Simulation summary

Formula & Space group & System & Method & Remark & Result \\
\hline
cubic CsLiSO4 & F-43m, #216 & - & MACE-MPA-0 (machine-learned potential) & - & shear modulus (Hill average) 19.81 GPa; Young's modulus (Hill average) 50.77 GPa; elastic constant C11 56.76 GPa; elastic constant C12 29.59 GPa; elastic constant C44 25.52 GPa; Poisson's ratio (Hill average) 0.281 \\
Sr2SnTe3 & Immm & - & PET-OMAD-S (machine-learned potential) & without LO-TO splitting & top optical phonon 142 cm⁻¹ \\
tetragonal MgInBr2Cl & P4/mmm, #123 & +2% [110] uniaxial strain & DFT-LDA & - & volume 26 Å³ per atom \\
Cu8Ga & I4/mmm & - & DFT-LDA & - & volume 11 Å³ per atom \\
Li2MgSiSe3S & P1 & - & GGA-PBEsol & - & bulk modulus 37 GPa \\
orthorhombic GeSi5C6 & Pmm2, #25 & - & GGA-PBEsol & - & bulk modulus 215 GPa \\
tetragonal MgPt4AgSb & P4/mmm, #123 & - & PET-OMat-S (machine-learned potential) & - & elastic constant C44 58.60 GPa; Poisson's ratio (Hill average) 0.339; longitudinal speed of sound in a polycrystal 3.929 km/s; transverse speed of sound in a polycrystal 1.940 km/s; elastic Debye temperature 248.7 K \\
tetragonal MnGaSi & I4/mmm, #139 & - & GGA-PBEsol & - & volume 13 Å³ per atom \\
GaAl3As2BiSb & Cm & - & PET-OMAD-S (machine-learned potential) & - & energy of formation -0.2 eV per atom \\
KInC2O6 & R-3 & +1.6% biaxial strain in the (0001) plane & DFT-LDA & - & energy relative to the unstrained cell 2.103 meV/atom; mean in-plane stress, positive in tension 1.800 GPa \\
monoclinic ordered Mg0.75Zn0.25O & C2/m, #12 & - & HSE06+BSE & - & binding energy of the lowest direct exciton 0.642 eV; refractive index at 589 nm with excitons 1.859 \\
VPd2Ag & P4/mmm & - & DFT-LDA & - & energy of formation -0.2 eV per atom \\
rhombohedral Cd2Mg3S2Te3 & R3m, #160 & - & PET-OMAD-S+D3(BJ) (machine-learned potential) & - & shear modulus (Hill average) 12.09 GPa; Young's modulus (Hill average) 33.38 GPa; elastic constant C11 66.93 GPa; elastic constant C12 37.84 GPa; elastic constant C13 33.74 GPa; elastic constant C33 76.94 GPa \\
MgCd3Se3Te & P3m1 & - & r²SCAN & - & mean electron mass 0.12 electron masses \\
monoclinic Cs2Rb4OTe2 & C2/m, #12 & - & HSE & doubtful: it includes the strain energy of another functional's geometry & energy of mixing from Cs6OTe2 and Rb6OTe2 in the P-3m1 structure 5.357 meV/atom \\
monoclinic In4O5Te & C2/m, #12 & - & HSE & - & volume 17 Å³ per atom \\